Simulation summary

Compound & Symmetry & Functional & Result \\
\hline
LiBa$_{2}$AgP$_{2}$ & P$\bar{6}$m2 & vdW-DF-cx & atomic volume 25.5 Å³/atom \\
LaTiPt2Ga & I-4m2 & HSE06 & density of states N(E) averaged over approximately E$_{F}$ ± 0.2 eV 0.660 states/eV per atom \\
LaTi2In3 & P4/mmm & PBEsol+SOC & magnetization M 0.19 μB/atom \\
MgV$_{2}$Rh$_{3}$ & P4/mmm & r2SCAN & D$_{calc}$ 8.611 g/cm^3; average nearest-neighbor distance 2.596 Å; lattice parameter a 2.842 Å; unit-cell edge length c 10.38 Å; average distance from the V site to its 8 nearest neighbors 2.602 Å \\